Computed values

GaAs, V_Ga-Si_As associate, charge -1, spin 1/2, about Cs symmetry, nucleus: As with 3 Ga at 2.46 Å, with the most spin | r2SCAN on HSE06 geometries (remark: this charge is never the stable one) | quadrupole coupling eQVzz/h of ⁷⁵As 110 MHz | net spin on the atom (in its Voronoi cell) 0.548 electrons